With HSE06, we obtain for near-interfacial V_O defect with one S atom added, a-HfO2 on a-SiO2 (d_int = 0.3 Å (in a-HfO2, from interface #1)) (remark: one site in one model; shallow levels aren't counted; the passivant doesn't stay bonded at the defect; includes a wider rearrangement of the stack; a more oxidized form may be more stable; a charge that is stable in HSE06 wasn't tried in r2SCAN) a preferred charge state for a Fermi level at the valence band top of amorphous HfO2 of 6 e and a stable charge state with the Fermi level at the conduction band minimum of a-HfO2 of -2 e.
Calculations on an O vacancy with added H near the interface of amorphous HfO2 on amorphous Al2O3 (5.0 Å into the amorphous Al2O3 from interface 1) with HSE06 (remark: one site in one model; shallow levels aren't counted; the passivant doesn't stay bonded at the defect; includes a wider rearrangement of the stack; its depth differs with its charge) yield a preferred charge state for a Fermi level at the valence band top of amorphous HfO2 of 3 e and a stable charge state with the Fermi level at the conduction band minimum of a-HfO2 of -1 e.